According to DFT-PBEsol, NiNbTi (Fmmm) has an electron-phonon resistivity at 300 K of 70.1 μΩ·cm.
According to DFT-r2SCAN, Mo4SnGeC2 (P-6m2) has an electron-phonon resistivity at 300 K of 48.4 μΩ·cm.
At the DFT-r2SCAN level, AlGa2Pd2 (P-3m1) shows an electron-phonon resistivity at 300 K of 9.2 μΩ·cm.
At the DFT-PBEsol level, ZrSc2In (P4/mmm) shows an electron-phonon resistivity at 300 K of 41.7 μΩ·cm.
At the DFT-PBEsol level, CuP (Cmcm) (on the lattice of RuP) (remark: doubtful) shows an electron-phonon resistivity at 300 K of 32.8 μΩ·cm.
At the DFT-PBEsol level, TiTaW2Mo4 (P4/mmm) shows an electron-phonon resistivity at 300 K of 4.8 μΩ·cm.
At the DFT-r2SCAN level, VMgGe (P4/nmm) shows an electron-phonon resistivity at 300 K of 59.4 μΩ·cm.
According to DFT-PBEsol, epsilon-TiO (remark: doubtful) has an electron-phonon resistivity at 300 K of 23.2 μΩ·cm. In the lab, TiO (phase not stated) shows a resistivity of 170 μΩ cm.